First-principles data

| formula | space group | system | method | remark | result |
|---|---|---|---|---|---|
| Ta3Nb3W2 | Pmmm, No. 47 | - | PET-OMat-S (machine-learned potential) | - | V/N 18 Å^3/atom |
| Si2Se3S | C2, No. 5 | - | HSE06@PBE | - | computed energy band gap 3.3 eV |
| Pb4CdTe5 | I4/m | (110) surface, 7.1 Å film | PBEsol | - | valence band maximum below the vacuum level 4.4 eV |
| InGa2P3 | Imm2, No. 44 | (010) face, 5.9 Å thick film | HSE06@PBE | - | computed energy band gap 0.8 eV |
| Na2TaNbO6 | R3 | - | HSE06@PBE | - | computed energy band gap 4.6 eV |
| SnSi3 | Fmm2, No. 42 | (010) face, d_slab = 14.4 Å, hydrogen termination | PBE | - | computed energy band gap 0.5 eV |
| baddeleyite (zirconium dioxide) | - | (001) face, 7.8 Å thick film | LDA | - | valence band maximum below the vacuum level 7.5 eV |
| Hf4SeS7 | P3m1 | - | SevenNet-l3i5+D3(BJ) (machine-learned potential) | - | formation enthalpy -1.7 eV/atom |
| Ge2SbAlSe5 | P3m1, No. 156 | sheet, 1 ML | LDA | doubtful | valence band maximum below the vacuum level 5.0 eV |
| In2S2Se | C2, No. 5 | Br_S defect (site 1 of 3), Br doping level: 25% | optB88-vdW | - | computed gap between the highest occupied and lowest unoccupied levels 0.000 eV |
| BaSrZn2Ge2 | P-6m2, No. 187 | La_Ba defect, 1 of 4 replaced | PBE | - | length of lattice vector a 4.380 angstrom; lattice constant c 9.415 angstrom; mean dopant-site bond length (CN = 12) 3.460 angstrom; change in cell volume per atom -2.524 % |
| CaTlScN2 | R3m, No. 160 | (11-20) face, 3.4 Å thick film | rev-vdW-DF2 | - | computed energy band gap 0.9 eV |